Calculated properties

When one Xe atom in amorphous SiN:H network in which H makes up 20% of the atoms (Si₄₄N₆₂H₂₆ cell) (at the bottleneck of one cell, in a ring of 7 Si and 7 N atoms, centered 1.38 Å from the nearest atom of the unperturbed glass, shortest contact Xe–H 2.28 Å) is calculated with PBE0-D3(BJ) on r2SCAN+rVV10 geometries (remark: not checked against measurements; the glass is a bond-switching model; bonds of the glass change; counted from a lower form of the glass), the migration barrier from the lowest-energy site to the highest saddle point on the most favorable path through the glass is 5.26 eV.
We ran CCSD(T)//ωB97X-D3(BJ) on the protonolysis reaction WF₆(g) + HCOOH(g) → W(HCOO)F₅(g) + HF(g) (remark: the same calculation in ωB97M-V missed its lab check on transition metals' reaction enthalpies) and found that its ΔH_rxn at 298 K is 40.6 kJ mol⁻¹.
When an O atom (bonded to 4 In; 2.98 Å from the defect) at interstitial H (charge -1; as a hydroxyl; nearest metals In at 2.3 Å, In at 2.4 Å, In at 2.4 Å, In at 2.8 Å and In at 2.9 Å) in amorphous multicomponent oxide with In, Ga and Zn cations in a mole ratio of 3:1:2 is calculated with DFT (r2SCAN) (remark: such values missed their lab check; a learned potential made the glass; it may ionize in a larger cell; metals trap two of the electrons, and in HSE06 such forms are almost never as stable as charge +1), the oxygen-17 quadrupolar coupling C_Q is 1.99 MHz and the η (EFG) is 0.64.
We ran r2SCAN+rVV10 on a shorted capacitor of tetragonal (P4mm) BaTiO3 (001) between Co-ended CoAl(001) electrodes (16 cation planes thick, ending in TiO2 below and BaO above, CsCl-type CoAl strained to fit the film, abrupt single-domain model, at the top electrode) (remark: this method missed its lab check; carriers spilled into the film in r2SCAN+rVV10, so barriers and fields reflect a pinned band edge, not the interface; sensitive to spin; includes any change in the interface's bonding) and found that its change in electron barrier height on polarisation reversal (pointing away from the electrode minus towards it) is 0.73 eV, its electron barrier change ΔΦn upon switching, scaled to the thick-film limit (polarization away from the electrode minus toward it) is 0.99 eV and its effective screening length is 0.127 Å.
We ran HSE06 on r2SCAN geometries on a Zn atom (bonded to 4 O at 1.93 to 2.10 Å) in low-density amorphous InGaZnO₄ (4.75 g/cm³) (undefected host, quenched structure no. 4) (remark: such values missed their lab check; a learned potential made the glass; the sign means little, as η is near 1) and found that its ⁶⁷Zn NMR quadrupolar coupling parameter C_Q is 26.0 MHz.
When gaseous Ti(OH)3⁻ (singlet, anion of: trihydroxotitanium) is calculated with PBE0-D3(BJ)//ωB97X-D3(BJ), the electronic energy difference (triplet minus singlet) is 0.04 eV.
When the gas-phase reaction Ca(dmp)2 → Ca(dmp) + dmp (dmp: 3-dimethylaminopropyl) is calculated with a collision-limit estimate on ωB97M-V//PBE0-D3(BJ) (remark: not checked against measurements), the log₁₀ of the upper-bound high-pressure-limit rate coefficient in s⁻¹ at 200 °C is -11.2, the log₁₀ of the upper-bound high-pressure-limit rate coefficient in s⁻¹ at 300 °C is -5.6 and the log₁₀ of the upper-bound high-pressure-limit rate coefficient in s⁻¹ at 400 °C is -1.6.
When the 12 O atoms (those within 4 Å of the defect) at an O vacancy holding one H (charge +1; as H on metal; the missing O was bonded to 3 In and 1 Zn; nearest metals In at 1.9 Å, In at 2.5 Å, In at 2.5 Å, Zn at 2.6 Å and In at 3.3 Å) in amorphous multicomponent oxide with In, Ga and Zn cations in a mole ratio of 5:1:3 is calculated with DFT (r2SCAN) (remark: not checked against measurements; a learned potential made the glass; includes a lasting rearrangement of the glass; without the cell's charged background, about 0.2 eV higher per unit of positive charge), the initial-state contribution to the mean oxygen 1s binding-energy shift from the same atoms in the absence of the defect is -0.11 eV.
When the elementary step SiHI₂* + * → SiHI* + I* on C54-TiSi₂(111) with Si termination is calculated with harmonic transition-state theory on rev-vdW-DF2 (remark: this method missed its lab check on barriers), the log10 of the forward rate coefficient in s⁻¹ at 200 °C is 11.6, the log10 of the forward rate coefficient in s⁻¹ at 300 °C is 11.7, the log10 of the forward rate coefficient in s⁻¹ at 400 °C is 11.8 and the log10 of the site-normalized backward rate constant in s⁻¹ at unit coverages, 300 °C is 9.4.
We ran PBE0-D3(BJ)/SMD//B3LYP-D4 on F⁻ attack on a SiF₃-OSiH₃ cluster representing SiO₂ with Si–O bond rupture in aqueous medium (3 additional explicit water molecules, 1 M etchant, associative pathway, not the lowest path found) (remark: this method missed its lab check; rough, as a constrained structure stands in for a saddle) and found that its activation free energy at 25 °C (largest rise from the reactants or any earlier minimum) is 50.8 kJ mol⁻¹.
We ran optB86b-vdW on r2SCAN geometries on the point defect Mn(Si) in CoSi₂ (Fm3̄m) (remark: not checked against measurements) and found that its defect formation energy of dissolved Mn, chemical potentials fixed by bulk Mn and bulk Si is 0.75 eV.
When the cleavage of the Ti-O bond in Ti(OH)₃-OSi(OH)₃ (a model cluster for Ti silicate) by aqueous H₃PO₄ (extra explicit waters: 3, etchant: 1 M, path: new group binds to the metal first) is calculated with ωB97M-V/SMD//B3LYP-D4 (remark: this method missed its lab check; includes the metal's uptake of water; the metal may hold too few waters; forms with a further bridge, which can be much lower, were left out), the electronic energy of the exit-channel complex relative to the separated-reactant asymptote is -72.5 kJ mol⁻¹.
We ran RPBE on intact Zn–O bond near the amorphous HfO₂/amorphous InGaZnO₄ interface (0.4 Å into the amorphous HfO2 from interface 1, total charge 0, reaction: among the atoms of Zn-O + HF, a step that breaks Ga-O, Ga-O, Zn-O, Zn-O, O-H, Hf-O and Hf-O and forms Zn-O, O-H and Hf-O) (remark: one path at one site in one model; not checked against measurements) and found that its reaction energy, ΔE is 0.02 eV.
We ran HSE06 at r2SCAN's lattice on the B(Si)-Mg(Si) complex in low quartz (SiO₂) (charge 0, C1 symmetry, local vibrational mode: the 2nd highest of 4) (remark: its lab check passed, but had no case like this) and found that its harmonic vibrational frequency is 1361 cm⁻¹.
We ran r2SCAN-D4//ωB97X-D3(BJ) on the gas-phase ion-pair formation e⁻ + ZrCp2 → ZrCp⁺ + Cp⁻ + e⁻ (remark: not checked against measurements) and found that its minimum energy thermochemically required for the reaction at 0 K is 8.42 eV.
We ran B3LYP-D4/C-PCM with no outer waters on the aqueous species CrO₃(OH)⁻ (tetrahedral geometry, singlet state) and found that its distance from the most positive H to its bonded O atom is 0.973 Å, its ZPE correction is 59.5 kJ mol⁻¹ and its chromium coordination number (CN) is 4.
When In substitutional at the Bi site of freestanding single-layer BiOCl is calculated with rev-vdW-DF2 (remark: such values missed their lab check), the transition level ε(0/2+) measured from the VBM is -0.27 eV, the transition level ε(0/2+) measured down from the CBM is 3.02 eV, the ε(+2/0) vs. vacuum is -7.93 eV, the transition level ε(2-/0) measured from the VBM is 2.55 eV, the transition level ε(2-/0) measured down from the CBM is 0.21 eV and the ε(0/-2) vs. vacuum is -5.11 eV.
We ran ωB97M-V/C-PCM//B3LYP-D4 with no outer waters on the aqueous equilibrium [CrO2F3]⁻ + HF ⇌ [CrOF4(OH)]⁻ (remark: not checked against measurements, and ωB97M-V/SMD's mean absolute error on binding constants is 8.1 log units) and found that its log K at 25 °C is -22.8.
When the reaction OH(surface) + HCl(g) → Cl(surface) + H2O(g) on hydroxylated rutile SnO2(110), with 4.7 terminal OH and 4.7 bridging OH per nm², after replacing 2.3 OH per nm² by Cl (1.29 nm² surface cell) is calculated with RPBE//r2SCAN+rVV10 (remark: not checked against measurements; sensitive to the slab's thickness), the integral reaction energy at this coverage, averaged from zero coverage is -0.26 eV and the coverage-averaged reaction energy, 0.8 nm⁻² → this coverage is -0.24 eV.
We ran HSE06-D3(BJ)//r2SCAN+rVV10 on the etch step (*Ge)2(*GeH)GeH + HCl(g) → (*Ge)2(*GeH)GeCl + H2(g) (HCl replacing H) on Ge(100)-2×1 with the dangling bond of every dimer atom saturated by one H (1.28 nm² surface cell) (remark: not checked against measurements) and found that its binding energy of the reactant to the surface (negative if bound) is -0.25 eV, its reaction energy from separated reactants to separated products is -0.66 eV, its energy change on forming the adsorbed products from the separated reactants is -0.73 eV and its E_des of the gaseous product is 0.07 eV.
We ran HSE06 ΔSCF on r2SCAN geometries on a Zn atom (with a share of the trapped electrons; neighbours O at 1.98, 2.04 and 2.04 Å; nearest metal Zn at 2.49 Å; 1.51 Å from the defect) at an O vacancy (charge 0; the missing O was bonded to 4 Zn; nearest metals Zn at 1.5 Å, Zn at 1.5 Å, Zn at 1.8 Å, Ga at 2.9 Å and Zn at 3.0 Å) in gallium zinc oxide (amorphous, 1 Ga per 2 Zn) (remark: not checked against measurements; a learned potential made the glass) and found that its XPS chemical shift ΔEb of the Zn 2p level relative to its mean in the defect-free film is -0.29 eV.
We ran r2SCAN on HSE06 geometries on the V(O)-V(O) complex in α-quartz GeO₂ (P3₁21) (charge -1, spin 1/2, about C2 symmetry, nucleus: O with 2 Ge at 1.72 to 1.81 Å, 4.15 Å from the atom with the most spin, mean of 2 alike) (remark: in a test radical the isotropic part was over 25% off the all-electron value) and found that its isotropic part of the ¹⁷O hyperfine tensor is -39.0 MHz and its ¹⁷O dipolar hyperfine coupling T (A∥ = a_iso + 2T) is -8.49 MHz.
When Ta on Hf's site in HfO2 (Pca21) (net spin 0 μB at charge +1 and 1 μB at charge 0) is calculated with DD-r2SCAN (remark: such values missed their lab check), the spectral width of the emission at T = 0 K (e⁻ capture, initial q = +1) is 0.54 eV and the PL band width W(0 K) for hole capture by the 0 state is 0.55 eV.
When the reaction O-H* + HfCp2Me2 → O-Hf(C5H5)Me2* + CpH (HfCp2Me2 = bis(cyclopentadienyl)dimethylhafnium) on OH-terminated amorphous TiO₂ (4.1 OH nm⁻²) (1.46 nm² supercell, gas pressure 10 Pa) is calculated with transition-state theory on r2SCAN+rVV10 (remark: this method missed its lab check on sticking probabilities; one patch of a glass that a learned potential made; with estimated vibrations), the log10 of the pre-exponential factor for the reaction from the adsorbed state in s⁻¹ at 250 °C is 11.8 and the log10 k_fwd (k_fwd in s⁻¹, adsorbed reactant) at 250 °C is 1.3.